Simulation summary

Na2TlNpS4 [P2/m]
functional: r2SCAN
Tl 6s orbital occupancy per atom: 1.8
Tl 6s-band center vs. VBM (occupied states): -4.06 eV
Tl 6p orbital occupancy per atom: 1.1
Np 6d orbital occupancy per atom: 2.4
Np 5f orbital occupancy per atom: 3.9
Np 5f-band center vs. VBM (occupied states): -1.18 eV

Ba4Mn3HfO12 [R-3m]
functional: r²SCAN+U
O 2p orbital occupancy per atom: 5.1
O 2p-band center vs. VBM (occupied states): -2.08 eV

Cr₃Fe [Cmmm, no. 65]
functional: r2SCAN
Cr 3d orbital occupancy per atom: 5.0
mean energy of the filled chromium 3d states measured from the Fermi level: -2.66 eV
Fe 3d orbital occupancy per atom: 6.6
mean energy of the filled iron 3d states measured from the Fermi level: -3.30 eV

As₂SiZr₆ [P6̄2m, no. 189]
functional: r2SCAN
As 4p orbital occupancy per atom: 3.8
mean energy of the filled arsenic 4p states measured from the Fermi level: -4.14 eV

Al₁₀Ir₂La [Cmcm, no. 63]
functional: r2SCAN
Al 3p orbital occupancy per atom: 2.1
mean energy of the filled aluminum 3p states measured from the Fermi level: -4.51 eV

Ag₇F₃₁Hf₆ [R3̄, no. 148]
functional: r2SCAN
Ag 4d orbital occupancy per atom: 10
Ag 4d-band center vs. VBM (occupied states): -0.55 eV
Hf 5d orbital occupancy per atom: 1.4
Hf 5d-band center vs. VBM (occupied states): -5.85 eV
F 2p orbital occupancy per atom: 5.6
F 2p-band center vs. VBM (occupied states): -4.45 eV

HNaO₆P₂ [C2/c, no. 15]
functional: r2SCAN
H 1s orbital occupancy per atom: 0.4
H 1s-band center vs. VBM (occupied states): -7.80 eV
P 3p orbital occupancy per atom: 1.2
P 3p-band center vs. VBM (occupied states): -5.47 eV
O 2p orbital occupancy per atom: 5.0
O 2p-band center vs. VBM (occupied states): -2.70 eV

Al₂AuMn [P4/mmm, no. 123]
functional: r2SCAN
Mn 3d orbital occupancy per atom: 5.8
mean energy of the filled manganese 3d states measured from the Fermi level: -2.79 eV
Au 5d orbital occupancy per atom: 9.5
mean energy of the filled gold 5d states measured from the Fermi level: -6.16 eV
Al 3p orbital occupancy per atom: 2.5
mean energy of the filled aluminum 3p states measured from the Fermi level: -4.39 eV

Au₄GaSc₅ [P4/mmm, no. 123]
functional: r2SCAN
Ga 4p orbital occupancy per atom: 2.6
mean energy of the filled gallium 4p states measured from the Fermi level: -2.56 eV

RuMo2Te4 [P1]
functional: r²SCAN+rVV10
Ru 4d orbital occupancy per atom: 7.3
Ru 4d-band center vs. VBM (occupied states): -3.18 eV
Mo 4d orbital occupancy per atom: 5.3
Mo 4d-band center vs. VBM (occupied states): -2.70 eV
Te 5s orbital occupancy per atom: 1.8
Te 5s-band center vs. VBM (occupied states): -11.58 eV

Cl₁₃Fr₂ [P1̄, no. 2]
functional: r²SCAN+rVV10
Cl 3p orbital occupancy per atom: 5.1
mean energy of the filled chlorine 3p states measured from the Fermi level: -2.82 eV

Bi₂PtS [R3̄m, no. 166]
functional: r2SCAN
S 3p orbital occupancy per atom: 4.6
mean energy of the filled sulfur 3p states measured from the Fermi level: -3.19 eV

Ba₂HfMgS₅ [Cmc2₁, no. 36]
functional: r²SCAN+rVV10
Ba 5p orbital occupancy per atom: 6.0
Ba 5p-band center vs. VBM (occupied states): -11.71 eV
Hf 5d orbital occupancy per atom: 2.5
S 3p orbital occupancy per atom: 5.1
S 3p-band center vs. VBM (occupied states): -1.71 eV

CaGe₂Ir [Cmcm, no. 63]
functional: r2SCAN
Ir 5d orbital occupancy per atom: 8.2
mean energy of the filled iridium 5d states measured from the Fermi level: -3.05 eV
Ge 4s orbital occupancy per atom: 1.5
mean energy of the filled germanium 4s states measured from the Fermi level: -9.14 eV
Ge 4p orbital occupancy per atom: 3.0
mean energy of the filled germanium 4p states measured from the Fermi level: -3.52 eV

Br₂GeSe [Pnna, no. 52]
functional: r²SCAN+rVV10
Ge 4s orbital occupancy per atom: 1.2
Ge 4s-band center vs. VBM (occupied states): -9.51 eV
Ge 4p orbital occupancy per atom: 2.1
Se 4p orbital occupancy per atom: 4.3
Se 4p-band center vs. VBM (occupied states): -1.90 eV
Br 4p orbital occupancy per atom: 5.2

BiCa₂InO₆ [R3̄, no. 148]
functional: r2SCAN
In 5p orbital occupancy per atom: 0.7
In 5p-band center vs. VBM (occupied states): -2.64 eV
O 2p orbital occupancy per atom: 5.1
O 2p-band center vs. VBM (occupied states): -1.37 eV

GeNiRuV [I4̄m2, no. 119]
functional: r2SCAN
Ge 4s orbital occupancy per atom: 1.4
mean energy of the filled germanium 4s states measured from the Fermi level: -10.38 eV
Ge 4p orbital occupancy per atom: 3.1
mean energy of the filled germanium 4p states measured from the Fermi level: -4.82 eV

GeO₆RhRu [P4₂nm, no. 102]
functional: r2SCAN
Rh 4d orbital occupancy per atom: 7.0
mean energy of the filled rhodium 4d states measured from the Fermi level: -3.19 eV
Ge 4s orbital occupancy per atom: 0.6
mean energy of the filled germanium 4s states measured from the Fermi level: -8.84 eV
Ge 4p orbital occupancy per atom: 0.9
mean energy of the filled germanium 4p states measured from the Fermi level: -6.34 eV

CsRh5Te8 [C2/m]
functional: r²SCAN+rVV10
Te 5p orbital occupancy per atom: 4.2
mean energy of the filled tellurium 5p states measured from the Fermi level: -3.61 eV

BaIrLaO₆ [P312, no. 149]
functional: r2SCAN
Ir 5d orbital occupancy per atom: 5.8
mean energy of the filled iridium 5d states measured from the Fermi level: -5.70 eV
O 2p orbital occupancy per atom: 4.8
mean energy of the filled oxygen 2p states measured from the Fermi level: -2.67 eV

BaCoO₈V₂ [P3̄, no. 147]
functional: r²SCAN+U
O 2p orbital occupancy per atom: 4.8
O 2p-band center vs. VBM (occupied states): -2.02 eV

Br₄Cl₂HfTl₂ [C2/m, no. 12]
functional: r²SCAN+rVV10
Cl 3p orbital occupancy per atom: 5.4
Cl 3p-band center vs. VBM (occupied states): -1.92 eV

C₁₀H₇Cu₃I₂N₂S [C2/m, no. 12]
functional: r²SCAN+rVV10
H 1s orbital occupancy per atom: 0.7
H 1s-band center vs. VBM (occupied states): -6.81 eV
S 3p orbital occupancy per atom: 4.3
S 3p-band center vs. VBM (occupied states): -4.54 eV
I 5p orbital occupancy per atom: 5.5
I 5p-band center vs. VBM (occupied states): -2.53 eV

Au₄Ca₂CuGa₃ [P4̄m2, no. 115]
functional: r2SCAN
Ga 4p orbital occupancy per atom: 2.7
mean energy of the filled gallium 4p states measured from the Fermi level: -3.17 eV